crystal  symmetry  case  functional  remark  result
m-zirconia  -  Re-on-Zr substitution (Re_Zr), spin state with total moment 1 μB for defect charge -2 and 0 μB for defect charge -3  HSE06 hybrid DFT  one charge is never the lowest (negative U); the spin is unsure  mass-weighted lattice relaxation ΔQ between the -2 and -3 charge states 7.59 amu^½ Å; maximum atomic displacement between charge states -2 and -3 0.90 Å
silicon  -  substitutional N impurity complexed with a vacancy (N_Si–v_Si), spin state with total moment 0 μB for defect charge +1 and 1 μB for defect charge 0  HSE06 hybrid DFT  -  mass-weighted lattice relaxation ΔQ between the +1 and 0 charge states 1.90 amu^½ Å; maximum atomic displacement between charge states +1 and 0 0.19 Å
monoclinic HfO2  P21/c  Ba on Hf's site, net spin 1 μB at charge -1 and 0 μB at charge -2  DD-r2SCAN  one charge is never the lowest (negative U)  mass-weighted lattice relaxation ΔQ between the -1 and -2 charge states 5.00 amu^½ Å; maximum atomic displacement between charge states -1 and -2 0.31 Å
α-quartz silica  -  interstitial Ir atom (Ir_i), μ_tot(q = -1) = 0 μB, μ_tot(q = -2) = 1 μB, q = -1 in a metastable atomic configuration  DD-r2SCAN  -  mass-weighted lattice relaxation ΔQ between the -1 and -2 charge states 5.05 amu^½ Å; maximum atomic displacement between charge states -1 and -2 0.34 Å
4H-SiC  P63mc  Cl on C's site, on the hexagonal site of C, net spin 0 μB at charge +1 and 1 μB at charge 0  DD-r2SCAN  the spin is unsure  mass-weighted lattice relaxation ΔQ between the +1 and 0 charge states 1.53 amu^½ Å; maximum atomic displacement between charge states +1 and 0 0.26 Å
beta-Si3N4  P63/m  As on Si's site, net spin 1 μB at charge 0 and 0 μB at charge -1, in a metastable form at charge 0  HISS  it has rearranged away from the named sites; one charge is never the lowest (negative U)  mass-weighted lattice relaxation ΔQ between the 0 and -1 charge states 1.06 amu^½ Å; maximum atomic displacement between charge states 0 and -1 0.11 Å
gallium nitride  -  Rh-on-Ga substitution (Rh_Ga), spin state with total moment 2 μB for defect charge 0 and 3 μB for defect charge -1  r2SCAN meta-GGA  -  mass-weighted lattice relaxation ΔQ between the 0 and -1 charge states 1.52 amu^½ Å; maximum atomic displacement between charge states 0 and -1 0.20 Å
IGZO  P2/m, No. 10  Hf-on-In substitution complexed with a missing O atom (Hf_In–v_O), with cation ordering, the In site having 6 O at 2.19 Å on average and the O site 1 Ga + 3 In at 2.15 Å on average, spin moment 0 μB at charge +3 and 1 μB at charge +2  HSE06 hybrid DFT  one charge is never the lowest (negative U); the pair isn't bound at some charges  mass-weighted lattice relaxation ΔQ between the +3 and +2 charge states 4.11 amu^½ Å; maximum atomic displacement between charge states +3 and +2 0.20 Å
α-Al2O3  R-3c  Hf on Al's site, net spin 0 μB at charge -1 and 1 μB at charge -2  DD-r2SCAN  -  mass-weighted lattice relaxation ΔQ between the -1 and -2 charge states 2.37 amu^½ Å; maximum atomic displacement between charge states -1 and -2 0.21 Å
zinc blende Si0.5Ge0.5  -  missing Ge atom complexed with an interstitial F atom (v_Ge–F_i), atomically ordered alloy, net magnetization 2 μB/cell (q = -1), 1 μB/cell (q = -2)  DD-r2SCAN  the spin is unsure  mass-weighted lattice relaxation ΔQ between the -1 and -2 charge states 3.35 amu^½ Å; maximum atomic displacement between charge states -1 and -2 0.37 Å